G0W0@ωB97X-D3(BJ)//ωB97X-D3(BJ) gives gaseous Rh(iPr-amd)(C2H4) (name: (N,N'-diisopropylacetamidinato)(ethylene)rhodium) (remark: not checked against measurements) an ionisation energy of occupied level 25, counted from the highest, degenerate levels grouped of 20.1 eV, an ionisation energy of occupied level 26, counted from the highest, degenerate levels grouped of 22.2 eV, an ionisation energy of occupied level 27, counted from the highest, degenerate levels grouped of 23.5 eV, an ionisation energy of occupied level 28, counted from the highest, degenerate levels grouped of 24.9 eV, an ionisation energy of occupied level 29, counted from the highest, degenerate levels grouped of 26.7 eV and an ionisation energy of occupied level 30, counted from the highest, degenerate levels grouped of 28.9 eV.

G0W0@ωB97X-D3(BJ)//ωB97X-D3(BJ) gives gaseous Mg(thd) (name: (2,2,6,6-tetramethyl-3,5-heptanedionato)magnesium) (remark: not checked against measurements) an ionisation energy of occupied level 25, counted from the highest, degenerate levels grouped of 25.8 eV and an ionisation energy of occupied level 26, counted from the highest, degenerate levels grouped of 31.3 eV.